Calculations on CH$_{3}$N(CH$_{3}$)CCH$_{2}$(ads) on NiAl(110) with Al/Ni termination with r²SCAN+rVV10//rev-vdW-DF2 (remark: the same calculation in rev-vdW-DF2 missed its lab check) yield a formation energy relative to CH$_{4}$(g), NH$_{3}$(g) and H$_{2}$(g) of 4.21 eV. Calculations on interstitial F in amorphous In-Ga oxide (In:Ga = 1:2) (at a site where it rests at charge -1 as a fluoride ion, with F bonded to In at 2.10 Å, In at 2.10 Å, Fermi level at the conduction band minimum, against ½F2) with r2SCAN (remark: a learned potential made the glass; not checked against measurements; one site in one model) yield an E$_{f}$ (q = -1) of -3.13 eV. With r²SCAN+rVV10//rev-vdW-DF2, we obtain for surface-bound CH$_{2}$ on silicon-terminated NiSi$_{2}$(111) (remark: the same calculation in rev-vdW-DF2 missed its lab check) a formation energy referenced to gas-phase CH$_{4}$ and H$_{2}$ of 1.13 eV. Calculations on amorphous gallium zinc oxide (2:1 Ga:Zn) with one O replaced by F (for E$_{F}$ at the conduction band minimum and ½F$_{2}$ and ½O$_{2}$ reservoirs, at the oxygen site formerly bound to gallium at 1.89, 1.93 and 1.96 Å) with HSE06 (relaxed in HSE06) (remark: a learned potential made the glass; not checked against measurements; one site in one model) yield an E$_{f}$ (q = +1) of -0.49 eV. With r2SCAN, we obtain for a-InGaZnO (In:Ga:Zn = 10:1:1) with one O atom replaced by N (in place of an O atom that was bonded to Ga at 1.84 and 1.86 Å and Zn at 1.94 Å, Fermi level at the bottom of the conduction band, with 1/2 N$_{2}$ and 1/2 O$_{2}$ as references) (remark: a learned potential made the glass; not checked against measurements, and a related check on crystals missed; a single hole may be bound too weakly; one site in one model; includes a lasting rearrangement of the glass) an E$_{f}$ (q = 0) of 4.05 eV. With RPBE//rev-vdW-DF2, we obtain for CH$_{2}$CHCHC on the (111) surface of nickel (remark: the same calculation in rev-vdW-DF2 missed its lab check) a formation energy referenced to gas-phase CH$_{4}$ and H$_{2}$ of 5.37 eV. Calculations on N on O's site in amorphous In-Zn oxide (In:Zn = 5:1) (at an O site originally bonded to Zn at 1.90 Å, In at 2.09 Å, In at 2.22 Å, Fermi level at the conduction band minimum, against ½N2 and ½O2) with HSE06 (remark: a learned potential made the glass; not checked against measurements, and a related check on crystals missed; one site in one model) yield an E$_{f}$ (q = +1) of 4.34 eV and an E$_{f}$ (q = -1) of 4.87 eV. Calculations on a V_O filled by two H in amorphous In-Ga-Zn-O, In:Ga:Zn = 1:2:1 (mean over sites, Fermi level at the conduction band minimum, against ½O$_{2}$ and ½H$_{2}$) with DD-PBE0 (remark: a learned potential made the glass; not checked against measurements) yield an E$_{f}$ (q = +2) of 3.61 eV and an E$_{f}$ (q = 0) of 3.77 eV.